First-principles data

TiTa4VC4 (C2/m) was studied in PBEsol, where its density of states within about 0.4 eV of the Fermi energy equals 0.286 states/eV per atom. Within PBEsol, the Br_S defect (site 4 of 4) in MgS (P63mc, hexagonal) (1 of 24 replaced) is found to have a lattice constant a of 4.021 Å, a cell parameter along the c axis of 26.22 Å, a mean dopant-site bond length (CN = 4) of 2.733 Å and a per-atom volume change ΔV/V0 of 1.668 %. Within GFN1-xTB (tight binding), a neutral Si vacancy (site 3 of 3) in GeSi7 (R3) (32-atom cell) is found to have a density of states within about 0.4 eV of the Fermi energy of 0.291 states/eV per atom. Within revPBE, the (101) surface of CoNiSi4 (P4/mmm) (6.2 Å film) (remark: doubtful) is found to have a density of states within about 0.2 eV of the Fermi energy of 0.230 states/eV per atom. ordered W0.5Mo0.5Te2 (Pm, monoclinic) was studied in PBE+D3(BJ), where its formation enthalpy equals -0.2 eV/atom. Within LDA, GaAl3O6 (R3) is found to have a lattice constant a of 4.795 Å and a cell parameter along the c axis of 13.01 Å. Within r2SCAN, a (100) film of Fe2Ni3 (about 7 Å thick ({211} on the underlying cubic axes)) is found to have a total magnetic moment per atom of 1.6 Bohr magnetons per atom. A 2D slab of Zn2PBr (R3m, rhombohedral) (1L) was studied in PET-OMAD-S (machine-learned potential) (remark: doubtful: it includes the strain energy of another functional's geometry), where its formation enthalpy equals -0.4 eV/atom. A neutral Bi vacancy (site 1 of 2) in a sheet of GeBi2Te4 (under +1% of biaxial strain in its plane, 28-atom cell) was studied in vdW-DF-C09 (remark: doubtful), where its vacuum work function equals 5.4 eV. Within PBE, the Mo5Nb (010) surface (Cmmm, orthorhombic) (6.7 Å thick layer) (remark: doubtful: it includes the strain energy of another functional's geometry) is found to have a γ_surf of 2.8 J/m². Within HSE06@PBE, Pt substituting for Pd in PdTe2 (Pa-3) (1 in 8) (remark: doubtful) is found to have a calculated energy separation between the highest filled and lowest empty states of 0.074 eV. the ordered Al0.5Ga0.5As (100) surface (P-4m2, tetragonal) (6.1 Å thick layer) was studied in PET-OMAD-S (machine-learned potential), where its γ_surf equals 0.7 J/m².